DFT results

crystal, space group, system, method, remark, result
Cl3InO6, R32, -, r2SCAN, -, density ρ 2.63 g/cm^3; crystal binding energy relative to isolated atoms 2.53 eV/atom
CaZnGe, P-6m2, -, r2SCAN, -, formation energy from the elements -0.60 eV/atom
GeIY, P-3m1, compare: mixture, RPBE, -, volume V from the Hammer–Hansen–Nørskov functional (RPBE) 36.15 Å³ per atom; RPBE formation energy -0.962 eV/atom
lithium telluride (Li2Te), F-43m, -, HSE06 with spin-orbit coupling, -, CB-edge spin splitting Δc from HSE06 0.000 meV; bandgap calculated using HSE06 with SOC 2.66 eV; spin splitting at the top of the valence band with the HSE06 hybrid functional 0.000 meV; HSE06 Rashba coefficient αR at the CBM 0.00 eV Å; direct–fundamental bandgap difference ΔEg in HSE06 with SOC 1.05 eV; valley splitting Δv of the valence band edge at the HSE06 level 0.000 meV
ClNbO4, Cc, -, r2SCAN+rVV10, without LO-TO splitting, top zone-centre optical mode 928 cm-1
ScNbN2, P63/mmc, -, r2SCAN, -, net magnetic moment μ 0.00 μB/atom
ordered K0.5Na0.5Br, R-3m, -, the Bethe-Salpeter equation (on r2SCAN's bands), -, S1 exciton binding energy (BSE) 0.783 eV; splitting between the lowest singlet and the lowest bright exciton 0.000 meV; E(first non-dark singlet) − E(S1) 0.000 meV
Na2O2STi, C2/c, -, HSE06, -, net magnetic moment μ 0.00 μB/atom
Br2F2NaSb, P-1, -, r2SCAN, -, formation energy from the elements -1.85 eV/atom
CsTlC4O4, Cm, -, "HSE06, on the structure from r2SCAN, of the electrons alone, at long wavelengths", -, HSE06 birefringence 0.341; n (HSE06) 1.751
N2ScTi, Fd-3m, -, r2SCAN, -, formation energy from the elements -2.07 eV/atom
lithium orthoniobate (Li3NbO4), Pmn21, -, HSE06, -, "computed smallest direct band-gap energy Eg,dir 7.27 eV; density ρ 3.29 g/cm^3"